pristine iridium (111) substrate, surface Ir atom (bonded to 9 Ir, and to N of the adsorbate; 0.1 Å above the adsorbate-free surface's top heavy atom) beside intact adsorbed pyridine, coverage 0.98 per nm² | r2SCAN ΔSCF on r2SCAN+rVV10 geometries (remark: its lab check passed, but had no case like this) | core-level Ir 4f7/2 binding energy (from the Fermi level, calibrated to one measured line) 60.50 eV | core-level Ir 4f7/2 binding-energy shift (relative to the substrate's own line) -0.31 eV | initial-state part of the Ir 4f7/2 shift (relative to the substrate's own line) -0.36 eV | final-state (screening) part of the Ir 4f7/2 shift (relative to the substrate's own line) 0.05 eV